First-principles data

GaP (gallium(III) phosphide), oxygen-on-phosphorus substitution complexed with a tellurium-on-phosphorus substitution (O_P–Te_P), charge +1, spin 1/2, about C1 symmetry, nucleus: Te with 4 Ga at 2.63 to 2.67 Å, part of the defect, 4.43 Å from the atom with the most spin; r2SCAN on HSE06 geometries (remark: this charge is never the stable one; the isotropic part lacks core polarization; in a test radical the isotropic part was over 25% off the all-electron value); isotropic ¹²⁵Te hyperfine coupling a 0.30 MHz; anisotropic ¹²⁵Te hyperfine constant b (A∥ = a + 2b) -8.42 MHz